Simulation summary

Calculations on TiVCo2 (P4/mmm) with r2SCAN yield a reflectance (450 nm) of 56 %, a reflectance (550 nm) of 53 %, a reflectance (633 nm) of 50 % and a reflectance (650 nm) of 49 %.
Calculations on Sr₅AgZn₄ (P4/mmm) with r2SCAN yield a shear modulus of 17.7 GPa, a Young's modulus of 44.0 GPa, a Poisson ratio of 0.25, a density of 4.56 g/cm³, a hydrostatic bulk modulus of 28.7 GPa and a universal anisotropy index of 0.07.
Calculations on V₅Rh₆Ge (Immm) with r2SCAN yield a log moment slope with log volume of 3.17 and a hydrostatic bulk modulus of 224 GPa.
With r²SCAN+rVV10, we obtain for RbRhPuS3 (P21/m) a net moment of 0.00 μB/atom.
Calculations on Am₅Ru₂O₁₂ (C2/m) with r2SCAN yield a mean Bader basin volume (Am) of 17.2 Å³, a mean Bader basin volume (Ru) of 10.6 Å³ and a mean Bader basin volume (O) of 13.0 Å³.
With r²SCAN+U, we obtain for Y2CoPdO6 (P21/c) an elastic constant (C11) of 254 GPa, an elastic constant (C12) of 155 GPa, an elastic constant (C13) of 123 GPa, an elastic constant (C22) of 308 GPa, an elastic constant (C23) of 158 GPa and an elastic constant (C33) of 246 GPa.
Calculations on cubic CsPbI₃ with r²SCAN+rVV10 yield a gap slope with pressure of -196 meV/GPa, a calculated gap slope with log volume of 3.62 eV, a calculated least direct gap slope with log volume of 3.62 eV and a hydrostatic bulk modulus of 18.5 GPa. Measurements on CsPbI3 (orthorhombic Pnma) find a bulk modulus of 27.7 GPa (298 K, synchrotron XRD).
Calculations on RbNpS₃ (Pm-3m) with r²SCAN+rVV10 yield a mean Bader basin volume (Rb) of 27.6 Å³, a mean Bader basin volume (Np) of 18.0 Å³ and a mean Bader basin volume (S) of 30.9 Å³.
Calculations on SrRuSbO₆ (P312) with r2SCAN yield a distance to the next valence band of its spin of 0.04 eV.
Calculations on C₁₅H₁₂Cl₄N₄S₄ (C2/c) with r²SCAN+rVV10 yield a mean Bader basin volume (C) of 10.5 Å³, a mean Bader basin volume (H) of 6.1 Å³, a mean Bader basin volume (N) of 17.4 Å³, a mean Bader basin volume (S) of 19.4 Å³ and a mean Bader basin volume (Cl) of 29.4 Å³.
Calculations on GaSnBr₃ (R3c) with r²SCAN+rVV10 yield a mean electron mass of 1.10 m_e.
Calculations on huntite-type NdFe₃(BO₃)₄ with r²SCAN+U yield a shear modulus of 56.1 GPa, a Young's modulus of 152 GPa, a Poisson ratio of 0.36, a density of 4.45 g/cm³, a hydrostatic bulk modulus of 169 GPa and a universal anisotropy index of 1.6.
With r2SCAN, we obtain for GaAsO4 (C2221) an electrons per atom (filled shells, Ga 4s) of 0.5, a band centre from the valence band top (filled shells, Ga 4s) of -6.04 eV, an electrons per atom (filled shells, Ga 4p) of 0.7, a band centre from the valence band top (filled shells, Ga 4p) of -3.43 eV, an electrons per atom (filled shells, As 4s) of 0.5 and a band centre from the valence band top (filled shells, As 4s) of -8.17 eV.
Calculations on Ba₅AuIn₄ (P4/mmm) with r2SCAN yield a mean Bader charge (Ba) of 1.13 e, a mean Bader charge (Au) of -1.27 e and a mean Bader charge (In) of -1.10 e.
With r2SCAN, we obtain for La₅Si₃O₁₃ (P6₃/m) a mean electron mass of 2.80 m_e.
With r²SCAN+U, we obtain for Sr₂CrO₃Cl (P4/nmm) a hole mass (in the ab plane) of 2.5 m_e.
With r²SCAN+U, we obtain for NiGa₂O₄ (Cm) an electron mass (at 24° from a) of 0.28 m_e and an electron mass (across that direction) of 0.30 m_e.
Calculations on Sc₄ZrSb₅ (Immm) with r²SCAN+rVV10 yield a volume of 25.0 Å³/atom.
With r²SCAN+rVV10, we obtain for AlTa₂Te₄ (P2₁/c) an elastic constant (C44) of 11.4 GPa, an elastic constant (C55) of 7.8 GPa, an elastic constant (C66) of 66.1 GPa, an elastic constant (C15) of -1.9 GPa, an elastic constant (C25) of 2.9 GPa and an elastic constant (C35) of -0.5 GPa.
With r2SCAN, we obtain for ScWSi (Pnma) a resistivity times mean free path along worst axis of 34.8 ×10⁻¹⁶ Ω m².
Calculations on Pd₆Au₂Bi (C2/m) with r2SCAN yield a unscreened plasma energy of free electrons of 3.51 eV, a least unscreened plasma energy over polarisations of 3.24 eV, a plasmonic quality −ε1/ε2 at 633 nm of 0.57, a sunlight absorbed by an opaque piece of 33 %, a daylight through a 10 nm film of 23 % and a width of hyperbolic range of 0.00 eV.
Calculations on Ba₃CaZn₃ (Cmcm) with r2SCAN yield a states at the Fermi level per eV per atom of its element (Ba 5d) of 1.21, a states at the Fermi level per eV per atom of its element (Ca 3d) of 0.63 and a states at the Fermi level per eV per atom of its element (Zn 3d) of 0.004.
Calculations on La₄As₃O₄ (Amm2) with r2SCAN yield a wavelength (dip in reflectance) of 520 nm and a reflectance (dip in reflectance) of 22 %.
With r2SCAN, we obtain for MgPd₆P (R-3) a resistivity times mean free path along worst axis of 12.2 ×10⁻¹⁶ Ω m².